DFT results

According to DFT (r2SCAN), CaIn2TiO6 (space group P21) has a magnetic moment of 0.00 Bohr magnetons per atom.
At the DFT (r2SCAN) level, cubic AcAuSn (space group F4̄3m) shows a G of 19 GPa and an E of 51 GPa.
At the DFT (r2SCAN) level, triclinic GdZrO₄ (space group P1̄) shows a ΔH_f of -3.37 eV/atom.
According to DFT (r2SCAN), orthorhombic BiCrGeO₅ (space group Pbam) has a volumetric mass density of 7.36 g/cm³ and a cohesive energy per atom of 4.86 eV/atom.
At the DFT (r2SCAN) level, orthorhombic Y₂ReC₂ (space group Pnma) shows a G of 77 GPa and an E of 193 GPa.
At the PBEsol+DMFT at 600 K, paramagnetic level, tetragonal Sr₇Al₂Ti₄V₂As₂O₁₇ (space group I4/mmm) (double counting: following, bands: pbesol, kelvin: 600) shows an energy gap from paramagnetic DMFT of 0.0 eV, a local magnetic moment at long times in dynamical mean-field theory of 0.87 μB and a DMFT instantaneous local magnetic moment of 2.07 μB.
At the r2SCAN+rVV10 level, hexagonal V₃PdSb₃ (space group P6₃/mmc) shows a ΔH_f of -0.04 eV/atom.
At the DFT (r2SCAN) level, orthorhombic HfZr₂Ta₂Al₂Si(210) (space group Cmcm) shows a γ_surf of 2.39 J m-2.
According to DFT (r2SCAN), cubic Cu₂ZnO₄ (space group Fd3̄m) has a G of 70 GPa and an E of 186 GPa.
At the DFT (r2SCAN) level, hexagonal MnIr₃ (space group P6₃/mmc) shows an atomic volume of 13.9 Å³/atom.
At the G0W0@HSE06 level, rhombohedral Fe₃MoO₆ (space group R3) shows a G0W0/HSE06 lowest spin-allowed direct bandgap of 1.81 eV, a CBM exchange splitting (G0W0, HSE06 starting point) of 0.00 eV, a bandgap from single-shot GW on top of HSE06 of 1.68 eV and a valence band edge spin splitting (HSE06+G0W0) of 0.00 eV.
At the DFT (r2SCAN) level, tetragonal Fe₄Rh₃Ir₉ (space group P4/mmm) shows a G of 166 GPa and an E of 418 GPa.
According to DFT (r2SCAN), trigonal Y₂TiAl (space group P3) has an atomic volume of 24.3 Å³/atom.
According to DFT (r2SCAN), TlAgBiF6 (space group Cmmm) has an atomic volume of 15.6 Å³/atom.
At the r2SCANh level, hexagonal SrGa₄O₇ (space group P6₃/m) shows a calculated minimum direct band gap of 4.73 eV and a volumetric mass density of 5.38 g/cm³.
According to DFT (r2SCAN), monoclinic Zn₂Sc₂O₅ (space group C2/c) has a volumetric mass density of 4.54 g/cm³, an energy relative to the most stable decomposition products of 74 meV/atom and a cohesive energy per atom of 5.60 eV/atom.
According to the learned potential PET-MAD, at its own relaxed structure and not DFT's, tetragonal BaOsC₂ (space group P4/mmm) has an equilibrium volume predicted by a machine-learned interatomic potential of 17.94 Å³/atom, a MLIP formation energy (MLIP-relaxed structures) of 0.333 eV/atom and a ML-potential decomposition energy (negative if stable, all structures relaxed with the same potential) of 458 meV/atom.
According to DFT (r2SCAN), tetragonal CoPd₁₁Tl₄H₄ (space group I4/mmm) (spin polarisation off) has a ΔH_f of -0.18 eV/atom.
According to PBEsol+DMFT at 600 K with U = 6.6 eV and a fixed double counting, paramagnetic, orthorhombic Mn₂AlSn₃Si₃ (space group Cmcm) (u: 6.6, double counting: fixed, bands: pbesol, kelvin: 600) has an energy gap from paramagnetic DMFT of 0.0 eV, a m*/m_DFT from DMFT of 1.17, a Sommerfeld parameter γ per f.u. in dynamical mean-field theory (DMFT) of 10.7 mJ/(mol K²), a largest dynamically screened local magnetic moment along a single axis in the paramagnetic phase (DMFT) of 0.18 μB and a largest DMFT instantaneous local moment m_inst along the spin quantisation axis of 1.76 μB.
According to r2SCAN+rVV10, triclinic SrCoMoN₃ (space group P1̄) has a calculated minimum direct band gap of 0.51 eV.
According to DFT (r2SCAN), tetragonal Co₆InN₃ (space group P4̄m2) (remark: the magnetic order is undecided) has a largest local moment of 2.11 μB, a magnetic polarization J of 0.00 T, a magnitude of the spin polarization at the Fermi level of 0.00 % and an energetic preference for ferromagnetism over the lowest-lying alternative ordering of -2 meV per magnetic atom.
According to r2SCAN+rVV10, monoclinic CuInAlTe₄ (space group P2₁) has an atomic volume of 30.9 Å³/atom.
At the DFT (r2SCAN) level, hexagonal V₃MnGa₂N₂ (space group P6₃/mmc) shows an atomic volume of 11.7 Å³/atom.
At the DFT (r2SCAN) level, monoclinic Li₃NbO₃ (space group C2/m) shows a ΔH_f of -2.18 eV/atom.
At the DFT (r2SCAN) level, trigonal YIn₃O₃ (space group P3m1) shows a ΔH_f of -2.01 eV/atom.
At the r2SCAN+rVV10 level, the (010) surface of Li5MgSbTe2 (space group Imm2) shows an ionisation energy of 4.45 eV.
According to DFT (r2SCAN), hexagonal Ni₂ZrGe (space group P6₃/mmc) (remark: the magnetic order is undecided) has a magnetic moment of 0.07 Bohr magnetons per atom.
At the hybrid DFT (HSE06) level, La3YO6 (space group C2/m) shows a calculated band gap of 5.05 eV.
According to DD-r2SCANH, thortveitite (scandium disilicate) has an excess of the smallest direct bandgap over the fundamental bandgap at the DD-r2SCANH level of 0.20 eV.
According to r2SCAN+rVV10, MnZn2Ga2P4 (space group P-421m) has a largest local moment of 3.69 μB, a magnetic polarization J of 0.00 T and an energetic preference for ferromagnetism over the lowest-lying alternative ordering of -341 meV per magnetic atom.
According to DFT (r2SCAN), monoclinic SrCaCoN₂ (space group C2/m) has a bulk elastic modulus of 52 GPa.
At the DFT (r2SCAN) level, tetragonal SrRu₂Si (space group I4/mmm) shows an atomic volume of 19.7 Å³/atom.